First-principles data

Within TASK, YAgS₂ [C2/m, #12] is found to have an electron band mass of 0.82 m_0.

Within HSE06 hybrid DFT, Be₈CoIrAl₂ [P-4m2, #115] (at 3 GPa) is found to have a calculated VBM–CBM gap of 0.70 eV.

Within HSE06 hybrid DFT, Mg₃Cd₂HgSe₆ [P3m1, #156] (at 2 GPa) is found to have an average volume per atom of 26.7 Å3/atom.

RuPd₄IrSi₃ [Amm2, #38] was studied in r2SCAN meta-GGA, where its formation energy per atom equals -0.55 eV per atom.